DFT results

Q: What does LDA give for TiP (titanium monophosphide) in Fm-3m?
A: The atomic volume is 14.6 Å^3/atom.

Task: estimate the SCAN result for AlInN4Sc2 in P4mm.
Answer: computed min. direct gap 0.878 eV

Task: estimate the rVV10 result for S3TeVZr in P3m1.
Answer: lowest Γ-point phonon frequency excluding acoustic modes (imaginary reported as negative) -120.1 cm⁻¹

Task: estimate the r2SCAN+D4+SOC result for KS3Tl in Cmc2_1.
Answer: atomic volume 26.3 Å^3/atom

Q: What does r2SCAN give for IrPt7 in Fm-3m?
A: The unit cell dimension a is 7.856 Å, the ρ_calc is 21.34 g/cc and the mean nearest-neighbor separation is 2.778 Å.

Task: estimate the HSE06 result for Al2As2Cs2S in C2/m (at the lattice parameters of Cs2Al2P2S).
Answer: computed energy band gap 2.29 eV

Q: What does r2SCAN+rVV10 give for Cr5N2NiPt2 in I4/mmm (remark: doubtful: it includes the strain energy of another functional's geometry)?
A: The enthalpy of formation is -0.28 eV/atom.

Q: What does r2SCAN+rVV10 give for Cl2Fe2OS2Sr2 in I4/mmm?
A: The total magnetic moment per atom is 0.89 μB/atom.

Q: What does WC give for Cl6LaRb3 in R-3 (remark: without LO-TO splitting)?
A: The ω_max(Γ) is 252 cm⁻¹.

Task: estimate the HSE06+BSE result for BiFO2Pb in P2_1/m (+1.5% [001] uniaxial strain, lateral dimensions fixed).
Answer: real part of the complex refractive index at 589 nm with excitonic effects 2.411

Q: What does vdW-DF3-opt2 give for CuSc3Si2Y3 in P-62m?
A: The enthalpy of formation is -0.50 eV/atom.

Q: What does PBEsol give for Mo2W in P-1 (under biaxial strain of -3% in the (010) plane)?
A: The atomic volume is 15.0 Å^3/atom.

Task: estimate the GFN1-xTB (tight binding) result for alpha-tin (+2.4% biaxial strain parallel to (001), zero out-of-plane strain).
Answer: elastic strain energy 14.94 meV per atom and average in-plane normal stress (+ tensile, − compressive) 2.744 GPa

Task: estimate the PET-OMat-S (machine-learned potential) result for BaGa4Ge3 in P4/mmm.
Answer: lowest Γ-point phonon frequency excluding acoustic modes (imaginary reported as negative) 35.66 cm⁻¹

Q: What does r2SCAN give for MoS3 (molybdenum trisulphide) in P6_3 (remark: without LO-TO splitting)?
A: The ω_max(Γ) is 490 cm⁻¹.

Q: What does MACE-MPA-0 (machine-learned potential) give for Sn2TiO4 in P-3m1?
A: The atomic volume is 17.3 Å^3/atom.

Task: estimate the TASK result for AsCs3S3 in R3m.
Answer: electron effective mass m* 0.74 m0

Q: What does rev-vdW-DF2+U give for Al3VO4Cl4 in Fmm2 (on the lattice of Sc3VO4Cl4)?
A: The largest local magnetic moment (spin contribution) is 1.928 μB.

Task: estimate the MS0 result for Al4CuIr in C2/m.
Answer: enthalpy of formation -0.43 eV/atom

Task: estimate the HSE06 result for Al2BAs3 in P3m1.
Answer: computed energy band gap 1.21 eV

Q: What does r2SCAN give for CNbV in I-42d?
A: The ρ_calc is 6.793 g/cc, the mean nearest-neighbor separation is 2.046 Å, the unit cell dimension a is 7.024 Å, the lattice parameter c is 6.179 Å and the mean distance between the niobium site and the 3 closest atoms is 2.153 Å.

Task: estimate the DD-r2SCANH result for GaInN4Sc2 in P3m1 (uniaxial strain ∥ [0001]: -0.8%).
Answer: computed energy band gap 2.66 eV

Task: estimate the r2SCAN result for AsGaInP in R3m.
Answer: enthalpy of formation -0.24 eV/atom

Q: What does PBEsol+SOC give for Fe7CoN2 in I4/mmm?
A: The total magnetic moment per atom is 1.83 μB/atom.